DFT results

formula & symmetry & method & result \\
\hline
Th2Ru2Pb & Cmmm & r²SCAN & principal plasma energy ratio ħω_p,mid/ħω_p,max 0.93; solar absorptance of a flat surface 42 %; daylight transmittance at a film thickness of 10 nm 19 %; plasmonic quality factor −ε1/ε2 at 633 nm 0.00; optical reflectivity at a wavelength of 633 nm 58 %; reflectance difference between polarizations at 633 nm 13 points \\
Pd2NbAl(211) surface & Fm-3m & r²SCAN & work function Φ 4.2 eV \\